Simulation summary

r²SCAN gives cubic ThTc₂ in Fd3̄m, No. 227 a density of 12.22 g/cm³, an energy above competing phases of 65 meV/atom, a cohesive energy of 6.22 eV/atom and a states at Fermi level of 1.12 per eV per atom. HSE06 predicts that half-Heusler ZrCoBi has a calculated least direct gap of 2.31 eV.